DFT results

| crystal | space group | method | remark | energy of mixing from HgZn4S2Se3 and HgCd4S2Se3 in the R3m structure [meV/atom] |
|---|---|---|---|---|
| monoclinic Cd7ZnHg2S4Se6 | Cm | HSE06 | doubtful: it includes the strain energy of another functional's geometry | 1.955 |